Simulation summary

Formula & System & Functional & Remark & Result \\
\hline
bare Al(111) & surface Al atom (bonded to 2 Al, and to 2 C and 2 Co of the adsorbate; 1.8 Å above the adsorbate-free surface's top heavy atom) beside reacted dicobalt hexacarbonyl tert-butylacetylene (rearranged), coverage 0.91 per nm² & r2SCAN ΔSCF on r2SCAN+rVV10 geometries & its lab check passed, but had no case like this; other products may be lower & Al 2p3/2 core-level binding energy (CLBE, Fermi-level reference, aligned to one measured peak) 72.95 eV; aluminum 2p3/2 core-electron binding energy shift (ΔCEBE) from the same level in the substrate 0.30 eV; initial-state Al 2p3/2 chemical shift referenced to the substrate signal 0.14 eV; screening component of the substrate-referenced aluminum 2p3/2 binding-energy shift 0.16 eV \\
AlN(0001) with 0.75 F per top-layer Al atom & surface Al atom (bonded to 3 N, and to N of the adsorbate; 1.9 Å below the adsorbate-free surface's top heavy atom) beside intact adsorbed aniline, at a coverage of 1.00/nm² & PBEsol ΔSCF on r2SCAN+rVV10 geometries & its lab check passed, but had no case like this; the slab has an unscreened polarization field; the slab's own field lowers the top's lines by roughly 0.55 eV against the substrate's; its calibration, in a metal, may not carry over; a bond of the surface opens & binding energy Eb of the aluminum 2p3/2 level with respect to the vacuum level of the surface without adsorbates (calibrated to one measured line) 79.92 eV \\
clean α-Al2O3(0001) surface & surface Al atom (bonded to 5 O; 1.5 Å below the adsorbate-free surface's top heavy atom) beside the adsorbed product of the step BCl3 → BCl2* + Cl*, at a coverage of 0.73/nm² & PBEsol ΔSCF on r2SCAN+rVV10 geometries & its lab check passed, but had no case like this; its calibration, in a metal, may not carry over; the product may have lower forms & binding energy Eb of the aluminum 2p3/2 level with respect to the vacuum level of the surface without adsorbates (calibrated to one measured line) 78.62 eV \\